crystal & space group & system & method & result & observed \\
\hline
orthorhombic Sb$_{2}$Se$_{3}$ & - & nanosheet, 1 layer & rev-vdW-DF2 & CBM depth below vacuum 4.6 eV & Sb2Se3 (Pnma): electron affinity 4.15 eV \\
Mg2Ni3In & P63/mmc & neutral Mg-on-In antisite, 36-atom cell & r2SCAN & average outward breathing displacement of the defect's nearest neighbours -0.023 Å; maximum host-atom displacement Δr$_{max}$ 0.030 Å & - \\
Cd$_{4}$AsSe$_{2}$I & No. 121 & (100) facet, 15.6 Å film & PBEsol & E$_{vac}$ − E$_{VBM}$ 5.0 eV & - \\
Ga$_{2}$Al$_{3}$PAs$_{4}$ & No. 160 & (11-20) facet, 4.0 Å film & HSE06 & average nearest-neighbor distance ⟨d$_{NN}$⟩ 2.364 Å; film thickness measured between the outermost atomic centers 2.507 Å; shortest interatomic distance 2.287 Å & - \\